First-principles data

Calculations on Ti₂SSeTe₂ (P3m1) ((0001) plane strained biaxially by -2.4%) with rVV10 (remark: without LO-TO splitting) yield a maximum zone-center phonon frequency (no LO-TO splitting) of 343 cm⁻¹.
Calculations on Ca2LaNbO6 (R3) (at 16 GPa) with HSE06 yield a calculated smallest direct gap of 5.523 eV.
Calculations on trigonal HfPtS<sub>4</sub> (P-3m1, No. 164) (lattice parameters set to HfZrS<sub>4</sub> values) with MN12-SX yield a calculated band gap of 1.86 eV.
With PET-OMat-S (machine-learned potential), we obtain for tetragonal MgGeP<sub>2</sub> (P-4m2, No. 115) an orientation-averaged phonon thermal conductivity at 300 K of 24.18 W m-1 K-1, a phonon thermal conductivity κ<sub>ph</sub> in the plane normal to c at 300 K of 27.02 W m-1 K-1, a phonon thermal conductivity along the c-axis at 300 K of 18.50 W m-1 K-1 and a lattice thermal conductivity (κ<sub>xx</sub> + κ<sub>yy</sub> + κ<sub>zz</sub>)/3 at 300 K with one isotope per element of 25.55 W m-1 K-1.